Simulation summary

transition-state theory with Eckart tunneling on PBE0-D3(BJ)//ωB97X-D3(BJ) gives the protolysis of Nb(N(CH₃)₂)5 by H₂O₂ in the gas phase, giving Nb(N(CH₃)₂)4(OOH) and HN(CH₃)₂ (remark: the same calculation in ωB97M-V missed its lab check on rates; part of the path wasn't followed, so the barrier may be higher; overstated, as the saddle lies below the reactants) a log10 of the rate constant in cm³ molecule⁻¹ s⁻¹ (100 °C, high-pressure limit) of -11.8, a log10 of the rate constant in cm³ molecule⁻¹ s⁻¹ (200 °C, high-pressure limit) of -12.5, a log10 of the rate constant in cm³ molecule⁻¹ s⁻¹ (300 °C, high-pressure limit) of -12.9 and a log10 of the rate constant in cm³ molecule⁻¹ s⁻¹ (400 °C, high-pressure limit) of -13.2.
transition-state theory with Eckart tunneling on PBE0-D3(BJ)//ωB97X-D3(BJ) gives the gas-phase protolysis MoO2(acac)2 + HCl → MoO2(acac)Cl + Hacac (Hacac: acetylacetone (enol), acac: acetylacetonate) (remark: the same calculation in ωB97M-V missed its lab check on rates) a log10 of the rate constant in cm³ molecule⁻¹ s⁻¹ (100 °C, high-pressure limit) of -17.6, a log10 of the rate constant in cm³ molecule⁻¹ s⁻¹ (200 °C, high-pressure limit) of -16.7, a log10 of the rate constant in cm³ molecule⁻¹ s⁻¹ (300 °C, high-pressure limit) of -16.0 and a log10 of the rate constant in cm³ molecule⁻¹ s⁻¹ (400 °C, high-pressure limit) of -15.6.
transition-state theory with Eckart tunneling on PW6B95-D3(BJ)//ωB97X-D3(BJ) gives the gas-phase ligand exchange Mo((CH3)3CN)2(N(CH3)2)2 + SiH2Cl2 → MoH((CH3)3CN)2(N(CH3)2) + SiHCl2N(CH3)2 (remark: not checked against measurements; overstated, as the saddle lies below the reactants) a log10 of the rate constant in cm³ molecule⁻¹ s⁻¹ (100 °C, high-pressure limit) of -16.3, a log10 of the rate constant in cm³ molecule⁻¹ s⁻¹ (200 °C, high-pressure limit) of -16.5, a log10 of the rate constant in cm³ molecule⁻¹ s⁻¹ (300 °C, high-pressure limit) of -16.6 and a log10 of the rate constant in cm³ molecule⁻¹ s⁻¹ (400 °C, high-pressure limit) of -16.7.
transition-state theory with Eckart tunneling on PW6B95-D3(BJ)//ωB97X-D3(BJ) predicts that the gas-phase ligand exchange via proton transfer Al(CH₃)₂Cl + HN(CH₃)₂ → Al(N(CH₃)₂)(CH₃)Cl + CH₄ (remark: the same calculation in ωB97M-V missed its lab check on rates) has a log10 of the rate constant in cm³ molecule⁻¹ s⁻¹ (100 °C, high-pressure limit) of -16.3, a log10 of the rate constant in cm³ molecule⁻¹ s⁻¹ (200 °C, high-pressure limit) of -16.0, a log10 of the rate constant in cm³ molecule⁻¹ s⁻¹ (300 °C, high-pressure limit) of -15.7 and a log10 of the rate constant in cm³ molecule⁻¹ s⁻¹ (400 °C, high-pressure limit) of -15.5.
transition-state theory with Eckart tunneling on PBE0-D3(BJ)//ωB97X-D3(BJ) gives the gas-phase ligand exchange via proton transfer RuF₅ + HN(CH₃)₂ → Ru(N(CH₃)₂)F₄ + HF (remark: the same calculation in ωB97M-V missed its lab check on rates; in ωB97M-V at 300 °C it's limited by collisions, so only an upper bound; needs a change of spin, so may be far slower; overstated, as the saddle lies below the reactants) a log10 of the rate constant in cm³ molecule⁻¹ s⁻¹ (100 °C, quartet path, high-pressure limit) of -9.4, a log10 of the rate constant in cm³ molecule⁻¹ s⁻¹ (200 °C, quartet path, high-pressure limit) of -9.4, a log10 of the rate constant in cm³ molecule⁻¹ s⁻¹ (300 °C, quartet path, high-pressure limit) of -9.3 and a log10 of the rate constant in cm³ molecule⁻¹ s⁻¹ (400 °C, quartet path, high-pressure limit) of -9.3.
transition-state theory with Eckart tunneling on ωB97M-V//ωB97X-D3(BJ) predicts that the reaction of In(CH₃)₂(OH) with H₂O to form In(CH₃)(OH)₂ and CH₄ in the gas phase (remark: this method missed its lab check on rates) has a log10 of the rate constant in cm³ molecule⁻¹ s⁻¹ (100 °C, high-pressure limit) of -21.7, a log10 of the rate constant in cm³ molecule⁻¹ s⁻¹ (200 °C, high-pressure limit) of -20.1, a log10 of the rate constant in cm³ molecule⁻¹ s⁻¹ (300 °C, high-pressure limit) of -18.9 and a log10 of the rate constant in cm³ molecule⁻¹ s⁻¹ (400 °C, high-pressure limit) of -18.1.
transition-state theory with Eckart tunneling on PW6B95-D3(BJ)//ωB97X-D3(BJ) predicts that the gas-phase protonolysis of CpRu(CO)2Et by HBr, giving Ru(C₂H₅)Br(CO)₂ and CpH (remark: the same calculation in ωB97M-V missed its lab check on rates) has a log10 of the rate constant in cm³ molecule⁻¹ s⁻¹ (100 °C, high-pressure limit) of -30.1, a log10 of the rate constant in cm³ molecule⁻¹ s⁻¹ (200 °C, high-pressure limit) of -26.7, a log10 of the rate constant in cm³ molecule⁻¹ s⁻¹ (300 °C, high-pressure limit) of -24.4 and a log10 of the rate constant in cm³ molecule⁻¹ s⁻¹ (400 °C, high-pressure limit) of -22.8.
transition-state theory with Eckart tunneling on CCSD(T)//ωB97X-D3(BJ) gives gas-phase ligand exchange between RuH₃(O)F and SiH₄ to form RuH₄(O) and SiH₃F (remark: not checked against measurements; a species has a lower, rearranged form; its basis overbinds saddles with such heavy atoms, so the barrier is probably too low) a log10 of the rate constant in cm³ molecule⁻¹ s⁻¹ (100 °C, high-pressure limit) of -14.0, a log10 of the rate constant in cm³ molecule⁻¹ s⁻¹ (200 °C, high-pressure limit) of -13.8, a log10 of the rate constant in cm³ molecule⁻¹ s⁻¹ (300 °C, high-pressure limit) of -13.7 and a log10 of the rate constant in cm³ molecule⁻¹ s⁻¹ (400 °C, high-pressure limit) of -13.6.